GdPt2Si2(100) (P4/nmm), 6.3 Å film; MACE-MPA-0 (machine-learned potential); surface energy γ: 1.25 J m-2